First-principles data

Compound & Space group & Case & Method & Remark & Result \\
\hline
wurtzite ZnO & - & nitrogen-hydrogen pair (N(O)–H(i)), net spin 1 μB at charge +3 and 0 μB at charge +2 & HSE06 & one charge is never the lowest (negative U); the pair isn't bound at some charges; such barriers missed their lab check, and real ones can be far lower & classical activation energy for electron capture at charge +3, from the CC diagram 0.16 eV; Marcus-theory energy barrier to electron capture, initial charge +3 0.21 eV; classical hole capture barrier at charge +2 from the configuration coordinate diagram 0.18 eV; non-radiative hole-capture barrier by Marcus theory, starting from charge state +2 0.17 eV \\
hydroxylated cubic bixbyite In2O3(111) (3.4 bridging OH/nm²) & - & Si atom (in Cl5Si2; bonded to 3 Cl and Si) of the adsorbed product of the step O-H* + Si2Cl6 → O-Si(SiCl3)Cl2* + HCl (SiCl3 = trichlorosilyl), coverage 0.56 per nm² & r²SCAN+rVV10 & the product may have lower forms & Si-Cl bond length (min) 2.04 Å; longest Si–Cl bond length 2.13 Å; length of the Si–Si bond 2.38 Å; height above the topmost non-hydrogen atom of the adsorbate-free surface 2.1 Å \\
IrH(CO)4 adsorbed on CO-precovered Ir(111) with 5.8 CO per nm² & - & 1.03 nm² cell & RPBE//rev-vdW-DF2 & the same calculation in rev-vdW-DF2 missed its lab check on clean surfaces; the layer rearranges into a higher form than its reference, and a lower one may exist; an adsorbed state may be short-lived; it may split as it lands & ΔE_ads (negative for stable adsorption) 0.10 eV \\
oxygen interstitial close to the amorphous Al2O3/amorphous SiO2 interface & - & 5.5 Å into the amorphous Al2O3 from interface 2, bonded to 1 O at charge +2, bonded to 2 Al at charge -2 & HSE06 & one site in one model; the defect moves or rebonds away from this site; its depth differs with its charge; this method missed its lab check & a_iso (17O, atom with the most spin, q = -1) -51.5 MHz \\
monoclinic HfO2 & - & indium-zirconium pair (In(Hf)–Zr(Hf)), charge +1, spin 1, about C1 symmetry, nucleus: O with 2 Hf at 2.07 to 2.11 Å and 1 O at 2.32 Å, 2.98 Å from the atom with the most spin & DD-PBE0 on HSE06 geometries & - & isotropic ¹⁷O HFCC -22.7 MHz; ¹⁷O dipolar hyperfine coupling T (A∥ = a_iso + 2T) -47.1 MHz; ¹⁷O nuclear quadrupole coupling e²Qq/h -11.1 MHz; integrated spin magnetization in the atom's Voronoi volume 0.604 electrons \\
α-Al2O3 & - & gallium-vacancy pair (Ga(Al)–V(O)), in its lowest form at each charge & HSE06 & not checked against measurements & charge-state -1 relaxation volume, Fermi level pinned to the valence band edge 6.3 Å3; relaxation volume (charge state -1, electron reservoir at the CBM) -2.0 Å3 \\
clean CoSi2(111) surface with Si–Co–Si trilayer termination & - & C atom (bonded to H and 2 C; one of 4 alike) of intact adsorbed HfCp(NMe2)3, coverage 0.91 per nm² & PBEsol ΔSCF on r²SCAN+rVV10 geometries & its lab check passed, but had no case like this; partly dissociated, with a bond stretched by over 18%; the hole is probably overscreened in this small cell; a charge-transfer final state, so the main line may lie higher & C 1s core-level binding energy relative to E_F (calibrated against one experimental peak) 284.09 eV \\
the reaction Si2Cl6* → SiCl2SiCl3* + Cl* on Si-terminated tetragonal MoSi2(112) precovered with 12.1 F per nm² & - & 1.24 nm² cell & harmonic transition-state theory on r²SCAN+rVV10//rev-vdW-DF2 & the same calculation in rev-vdW-DF2 missed its lab check on clean surfaces' barriers; the surface itself rearranges; the layer rearranges into a higher form than its reference, and a lower one may exist; may include a further rebuilding of the surface; may be too fast, as any rise to the separated fragments isn't counted & log10 k_fwd (s⁻¹) at 200 °C -40.9; log10 k_fwd (s⁻¹) at 300 °C -31.8; log10 k_fwd (s⁻¹) at 400 °C -25.3; log₁₀ of the reaction probability per gas-surface collision at 300 °C, without blocking by the layer -43.1 \\
otherwise H-terminated Si(001)-(2×1) with rebonded SB steps & - & reaction SiH3CH3(g) → SiH3* + CH3* (dissociative adsorption) at the two atoms of the upper terrace's last dimer (bare Si and bare Si), 4.73 nm² cell & rev-vdW-DF2//r²SCAN+rVV10 & not checked against measurements; a bare dimer is flat rather than buckled in some state & adsorption energy before reaction (negative if bound) -0.34 eV; energy of reaction, from isolated reactants to product -2.12 eV \\
beta-Si3N4 & - & magnesium-magnesium pair (Mg(Si)–Mg(Si)), charge -2, atom: N with 1 N at 1.58 Å, 1 Si at 1.76 Å and 2 Mg at 2.03 to 2.04 Å, 2.0 Å from the defect & r2SCAN & - & ground-state partial charge on nitrogen from Bader analysis -1.47 e; defect-induced change in the Bader charge on nitrogen 0.84 e \\
4H-SiC(0001), with one H on each top Si atom & - & etch step (*C)3Si• + PF5(g) → (*C)3SiF + PF4(g) (the dangling bond taking F from PF5), 0.98 nm² cell & HSE06-D3(BJ)//r²SCAN+rVV10 with a ωB97M-V cluster correction & r2SCAN+rVV10 missed its lab check on barriers; on the hexagonally stacked one of this polytype's two terraces; semilocal DFT tends to lower or remove radicals' barriers & activation barrier relative to the adsorbed reactants 0.96 eV; transition-state energy relative to the separated reactants 0.73 eV; reverse activation barrier with respect to the adsorbed final state 2.18 eV; overall activation barrier including desorption (largest uphill energy difference from any state to a later one) 0.96 eV \\
cubic InP & F-43m & beryllium-phosphorus pair (Be(In)–P(In)), charge +1, Cs symmetry, local vibrational mode: the highest of 14 found about its light atoms & r2SCAN & further local modes may be missing; the cell may be too small & ν_harm 509 cm^-1; harmonic mode frequency ω (64-site supercell, Brillouin zone sampled at one point) 504 cm^-1 \\
tetragonal Os2Al3 intermetallic & I4/mmm & free-standing 1.42 nm thick (001) film, 10 atomic layers, both faces Al-terminated and cut 1.26 Å above the next Os layer, 300 K, current along [010] & r2SCAN & not checked against measurements & ballistic Landauer conductance per unit width at μ − E_F = -0.2 eV 11.3 G₀/nm; ballistic Landauer conductance per unit width at μ − E_F = -0.1 eV 10.2 G₀/nm; ballistic Landauer conductance per unit width at μ − E_F = +0.1 eV 8.49 G₀/nm; ballistic Landauer conductance per unit width at μ − E_F = +0.2 eV 8.04 G₀/nm \\
Al,Cl-codoped monoclinic ZrO2 (P21/c) with Al on 3.12% of cation sites and Cl on 1.56% of anion sites & - & stress-free, one quasi-random Zr31AlO63Cl cell & r²SCAN+rVV10 & not checked against measurements & orientationally averaged ε_∞ 4.85 \\
amorphous In-Zn-O with In:Zn = 1:5 & - & O atom (neighbours Zn at 1.94 Å (which has 3 O), Zn at 2.01 Å (4 O), Zn at 2.01 Å (5 O), Zn at 2.04 Å (4 O); 3.33 Å from the defect) at interstitial H (charge -1; as H on metal; nearest metals Zn at 1.7 Å, Zn at 1.7 Å, Zn at 2.6 Å, In at 2.6 Å and In at 3.3 Å) & LAK on r²SCAN geometries & such values missed their lab check; a learned potential made the glass; usually not the lowest form at this charge & ¹⁷O NMR quadrupolar coupling parameter C_Q 2.49 MHz; EFG asymmetry parameter η 0.54 \\
atomic N adsorbed on α-cristobalite SiO2(101) with 4.9 Cl per nm² & - & coverage 0.61 per nm², reacted: NCl (with Cl from the surface, on Si) & HSE06-D3//r²SCAN+rVV10 & not checked against measurements; other products may be lower & reactive adsorption energy relative to the gas-phase molecule (negative = exothermic) -1.48 eV \\
wurtzite AlN & - & yttrium-vacancy pair (Y(Al)–V(N)), charge +1, atom: N with 3 Al at 1.87 Å and 1 Y at 2.19 Å, 2.2 Å from the defect & HSE06 ΔSCF on r²SCAN geometries & such values missed their lab check & binding-energy shift of the N 1s photoemission peak from its position in the defect-free material 0.04 eV \\
bilayer of PtSSe (Se-Pt-S from the bottom) on H-MoTe2 midway between AbA BaC and AbA CbA stacking & - & sites lettered from the bottom, anions in capitals, strained to a common lattice & r²SCAN+rVV10 & not checked against measurements & stacking energy relative to AbA BaC 25.44 meV per unit cell; vertical separation between the closest atomic planes of neighboring layers 3.506 Å; Δφ (electrostatic potential in vacuum, above minus below) -835.4 mV \\
an O vacancy with 2 N in place of 2 O beside it near the interface of amorphous SiO2 on amorphous InGaZnO4 & - & 0.3 Å into the amorphous SiO2 from interface 1 & HISS & one site in one model; a nearby site is lower; a lower state of another sort isn't counted; involves a charge at which two N have bonded as N2 or its anion; the defect moves or rebonds away from this site; includes a wider rearrangement of the stack; an unsure charge correction; not checked against measurements & energy of the passivating reaction with atom exchange against N2 and O2 molecules (negative when exothermic), Fermi level mid-gap in amorphous InGaZnO4 5.89 eV \\
rhombohedral LaAlO3 & R-3c & strontium at the lanthanum position (Sr(La)), net spin 1 μB at charge 0 and 0 μB at charge -1 & HSE06 & from an extrapolated curve; such barriers missed their lab check, and real ones can be far lower & classical hole capture barrier at charge -1 from the configuration coordinate diagram 0.11 eV; non-radiative hole-capture barrier by Marcus theory, starting from charge state -1 0.12 eV \\
AlH3(N(CH3)3) adsorbed on Al-terminated RuAl(100) precovered with 2.5 Me-amd per nm² & - & 1.61 nm² cell, Me-amd: N,N'-dimethylacetamidinate & rev-vdW-DF2 & this method missed its lab check on clean surfaces; the clean surface's cell may differ in width & change in E_ads with respect to the pristine surface (positive = less strongly bound) 0.50 eV \\
BN & - & recoiling B atom, hexagonal BN structure, bonded to 3 N, 192-atom cell at 0 K, at r2SCAN+rVV10's lattice, kicked about 3° off [-1010], 3° from pointing at a bonded neighbour, on a line that passes 0.1 Å from the N atom 1.4 Å ahead, one trajectory after a recoil of 39.1 eV & r²SCAN molecular dynamics & - & recoil atom kinetic energy after 257.62 fs 0.07 eV \\
CdI2-type HfS2 & - & iridium at the hafnium position (Ir(Hf)) & HSE06 & - & ZPL energy for electron capture by the 0 charge state 1.68 eV; lattice relaxation energy for electron capture by the 0 charge state 0.32 eV; average phonon energy for electron capture in charge state 0 32 meV; lower bound on the Huang–Rhys factor S for electron capture in charge state 0 10.0; classical nonradiative multiphonon (NMP) barrier for electron capture in charge state 0 1.47 eV; luminescence peak if a centre of charge 0 captures an electron radiatively 1.36 eV \\
interstitially incorporated H close to where the SiO2 film meets the 4H-SiC(1-100) substrate & - & 1.8 Å into the 4H-SiC from interface 2, bonded to 1 Si at charge +1, bonded to 1 Si at charge -1 & HSE06 & one site in one model; the defect moves or rebonds away from this site & M_tot (spin) for charge state +1 0.00 μB; d(H–Si), shortest bond of the H atom, q = +1 1.456 Å; IAO charge of the H atom, charge state +1 -0.17 e \\
amorphous Ta50N32O18 with one Ta atom replaced by Zn & - & mean over sites & r2SCAN & not checked against measurements; a learned potential made the glass; only 2 sites gave a value; sites were chosen for an easy hop of the host's atom & E_bind to an adjacent Ta vacancy (> 0 for attraction) 0.04 eV; E_m (hop into adjacent Ta vacancy) 0.81 eV; ΔQ relative to Ta self-diffusion (ΔE_m − E_b, vacancy mechanism, E_b > 0 for attraction) -1.14 eV \\
amorphous Ga-Zn oxide (Ga:Zn = 1:2) & - & Ga atom (neighbours O at 1.83, 1.85, 1.86 and 2.01 Å; nearest metal Zn at 3.15 Å; 3.86 Å from the defect) at an O vacancy (charge +2; the missing O was bonded to 1 Ga and 2 Zn; nearest metals Ga at 1.9 Å, Zn at 2.6 Å, Zn at 3.0 Å, Ga at 3.0 Å and Zn at 3.6 Å) & r2SCAN & not checked against measurements; a learned potential made the glass; without the cell's charged background, about 0.2 eV higher per unit of positive charge; with the core hole its sign may differ & initial-state chemical shift of the Ga 1s binding energy from its mean in the defect-free film -0.29 eV; Ga 1s binding energy shift in the initial-state approximation, relative to the same atom without the defect -0.58 eV \\
gaseous MoCl4(thf)2⁻ & - & quartet, anion of: tetrachlorobis(tetrahydrofuran)molybdenum & ωB97X-D3(BJ) & - & Hirshfeld charge q(Mo) 0.43 e; Hirshfeld charge on each Cl atom -0.40 e; Hirshfeld charge on each tetrahydrofuran ligand 0.09 e; Hirshfeld spin density on Mo 2.49; Hirshfeld atomic spin population of each Cl 0.09; Hirshfeld spin population on each tetrahydrofuran ligand 0.07 \\
hexagonal La2O3 & - & aluminum-vacancy pair (Al(La)–V(O)), charge -2, spin 1, on the O site with 4 La at a mean 2.39 Å, about C1 symmetry, nucleus: La with 6 O at 2.35 to 2.84 Å, 3.83 Å from the atom with the most spin & HSE06 & hardly checked against measurements for such a metal; the ground state is unsure; probably depends on the cell's size; the orbital term is left out, and may be large; the isotropic part lacks core polarization & smallest-magnitude principal value of the ¹³⁹La hyperfine tensor 53.4 MHz; lanthanum-139 principal hyperfine constant A_2 (second largest in magnitude) 57.4 MHz; lanthanum-139 principal hyperfine constant A_zz (largest in magnitude) 63.6 MHz \\
gas-phase dissociative electron attachment e⁻ + GeMe3(OSiH3) → GeMe3 + SiH3O⁻ & - & - & CCSD(T)//ωB97X-D3(BJ) & not checked against measurements & thermochemical threshold at 0 K 1.69 eV \\
amorphous In-Ga-O with In:Ga = 1:5 & - & Ga atom (bonded to 4 O at 1.82 to 1.90 Å) (the highest in coupling of 3 such), defect-free, quenched sample 8 & HSE06 on r²SCAN geometries & such values missed their lab check; a learned potential made the glass & ⁷¹Ga quadrupolar coupling constant C_Q 22.2 MHz \\
O on N's site with added H near the interface of Al2O3 on Al0.25Ga0.75N(0001) & - & 3.6 Å into the Al0.25Ga0.75N from interface 1, the Ga face, (0001), of Al0.25Ga0.75N against Al2O3 & HSE06 & one site in one model; shallow levels aren't counted & stable charge state at the VBM of Al0.25Ga0.75N 2 e; stable charge state for the Fermi level at the Al0.25Ga0.75N conduction band minimum 0.00 e \\
gaseous Ti(OMe)4(OMe2) & - & name: (dimethyl ether)tetramethoxotitanium & binary-encounter-Bethe (BEB) theory on G0W0 levels//ωB97X-D3(BJ) & not checked against measurements & maximum total electron-impact ionization cross section 32.4 Å²; energy of the electron-impact ionisation cross-section maximum 81 eV \\